Simulation summary

| formula | symmetry | system | functional | result |
|---|---|---|---|---|
| anti-ThCr2Si2-type Er2BiO2 | #139 | - | PBEsol+SOC | near-Fermi-level density of states (DOS, window half-width ≈ 0.2 eV) 1.906 states/eV per atom; maximum atom-resolved spin moment 2.563 μB; maximum absolute local orbital moment 3.838 μB |
| Ga1 Mn6 Si3 Sn2 | #65 | under an applied pressure of 16 GPa | DFT (PBEsol) | computed band-gap energy 0.00 eV |